Computed values

Q: What does r2SCAN+D3(BJ) give for 1T-VTe₂ [P-3m1] (no spin)?
A: The average DOS within approximately ±0.4 eV of the Fermi level is 0.733 states/eV per atom and the relative energy vs. FM start is 229.6 meV per V atom.

Task: estimate the PBEsol result for SrCu2O3 [Pmmn] (+0.8% biaxial strain in the (010) plane).
Answer: average DOS within approximately ±0.4 eV of the Fermi level 0.303 states/eV per atom, strain energy per atom 0.689 meV atom⁻¹ and average in-plane stress (σ_xx + σ_yy)/2 (tensile > 0) 1.262 GPa

Task: estimate the HISS+SOC result for CoPtIr₂Ge₂Si₆ [Pm] (-3% biaxial strain in the (001) plane, other dimensions held).
Answer: average DOS within approximately ±0.4 eV of the Fermi level 0.201 states/eV per atom

Q: What does r2SCAN+D3(BJ) give for NbW₃Se₆Te₂ [P-6m2] (-1.6% uniaxial strain along [1-100])?
A: The average DOS within approximately ±0.4 eV of the Fermi level is 0.243 states/eV per atom, the strain energy per atom is 0.732 meV atom⁻¹ and the uniaxial stress (tension positive) is -1.380 GPa.